Computed values

KRbSr2Bi2 [P4mm] | r2SCAN+D4 | excess enthalpy over a mechanical mixture of P4/nmm RbSrBi and P4/nmm KSrBi 1.262 meV/atom